DFT results

BaPd₂Ga in No. 59 | hybrid DFT (HSE06) | calculated band gap 0.00 eV
Ca₃Sc₂ZrO₉ in No. 164 | DFT (r2SCAN) | formation energy -3.10 eV per atom
Ge2SnSiO8 in Pmmm, -2% uniaxial strain along [001] | rigid-ion Morse (force field) | volume 9.6 Å³ per atom
CoNi₇ in No. 225 | DFT-PBEsol | formation energy 0.01 eV per atom
Ca4Zn2N2BiSb in P4/mmm | hybrid DFT (HSE06) | calculated band gap 0.00 eV
Ba₂In₆Cd in No. 164 | DFT-PBEsol | density 6.984 g/cm³ | mean distance to the nearest neighbour 3.123 Å | lattice constant a 6.653 Å | lattice constant c 6.673 Å | mean distance from the Ba site to its 18 nearest neighbours 3.829 Å
Be₂Cd₃SSe₄ in No. 119, +3% equibiaxial strain in (001) | hybrid DFT (HSE06) | calculated smallest direct gap 2.084 eV | energy relative to the unstrained cell 8.549 meV/atom | mean in-plane stress, positive in tension 2.032 GPa
Pb₂YFe₃O₈ in No. 123 | PBEsol+DMFT | calculated band gap 1.52 eV
Pb3Zn2S2Te3 in Imm2 | PBEsol+SOC | formation energy -0.21 eV per atom
ZrV₃Co₄Ge₄ in No. 6 | N12 | volume 13.1 Å³ per atom
C6H11F6N2P in P21/c | r²SCAN+rVV10 | mean electron effective mass 3.50 electron masses
TaPd₃ in No. 59 | DFT (r2SCAN) | bulk modulus 226 GPa
Hf₄AuCdC₂ in No. 187 | DFT (r2SCAN) | density 12.88 g/cm³ | mean distance to the nearest neighbour 2.458 Å | lattice constant a 3.277 Å | lattice constant c 14.52 Å | mean distance from the Cd site to its 12 nearest neighbours 3.214 Å
Au₈Zn₂Sn in No. 12 | r²SCAN+SOC (remark: doubtful: it includes the strain energy of another functional's geometry) | formation energy -0.10 eV per atom
CuAl₂O₄ spinel, under uniaxial strain of +0.5% in the [001] direction | hybrid DFT (HSE06) | largest spin moment on one atom 0.773 μB
CsLaSTe in No. 160, -2.4% equibiaxial strain in (0001) | DFT (r2SCAN) | energy relative to the unstrained cell 9.194 meV/atom | mean in-plane stress, positive in tension -1.624 GPa
HgZn₅S₅Se in No. 156 | RS-DDH | calculated band gap 2.12 eV
Ba₂OsP₂ in No. 139 | r²SCAN+SOC | net magnetic moment 0.08 μB per atom
W₃TaSi₈ in No. 65 | DFT-PBEsol | volume 13.7 Å³ per atom
NbPd₂ in No. 71, +2.4% equibiaxial strain in (001) | DFT (r2SCAN) | density of states within about 0.2 eV of the Fermi level 0.615 states/eV per atom | mean Fermi velocity 5.380 10⁵ m/s | energy relative to the unstrained cell 19.99 meV/atom | mean in-plane stress, positive in tension 8.198 GPa
Cr₃Ge in No. 225, -1% equibiaxial strain in (111) | hybrid DFT (HSE06) | net magnetic moment 0.50 μB per atom
HfGeSi₂O₈ in No. 6 | GW (G0W0 from r²SCAN) | calculated band gap 4.27 eV
V₂CSb in No. 194, +4.5% biaxial strain in (0001), no Poisson relaxation | hybrid DFT (HSE06) | density of states within about 0.2 eV of the Fermi level 0.522 states/eV per atom | energy relative to the unstrained cell 61.14 meV/atom | mean in-plane stress, positive in tension 14.82 GPa
SrPd₃Ge in No. 74 | r²SCAN+rVV10 | volume 20.5 Å³ per atom